DFT results

Zn$_{2}$YSi [Amm2] by hybrid DFT (HSE06) => near-Fermi-level density of states (DOS, window half-width ≈ 0.2 eV) 0.260 states/eV per atom